PBEsol run on Al2B2N2SbAs in #8 finished: energy of formation = -0.39 eV/atom
r²SCAN run on PtCu3 in Pmmm finished: density = 12.74 g/cm³, mean distance to the nearest neighbour = 2.545 Å, lattice constant a = 2.701 Å, lattice constant b = 3.546 Å, lattice constant c = 5.250 Å, mean distance from the Pt site to its 12 nearest neighbours = 2.633 Å
AFQMC run on zinc-blende cadmium monosulfide finished: bulk modulus = 65 GPa; vs measured: CdS (P63mc): bulk modulus = 62 GPa
PBEsol run on high-temperature tetragonal niobyl phosphate, (100) in-plane biaxial strain of +1.6% finished: lowest optical phonon at the zone centre (negative if imaginary) = 67.36 cm⁻¹
PBEsol run on InAlO3 in R3m (remark: without LO-TO splitting) finished: top optical phonon = 648 cm-1
OFR2 run on Zr2AuGa in #47 finished: density of states within about 0.2 eV of the Fermi level = 0.813 states/eV per atom, mean Fermi velocity = 3.894 10⁵ m/s
PBEsol run on Mg2C3 in Pnnm, -3.6% biaxial strain in the (001) plane finished: energy relative to the unstrained cell = 19.27 meV/atom, mean in-plane stress, positive in tension = -6.611 GPa
HSE06 run on Zn6S3TeSe2 in #5 (remark: doubtful: it includes the strain energy of another functional's geometry) finished: energy of mixing from Zn2STe and Zn2SSe in the P-4m2 structure = 3.857 meV/atom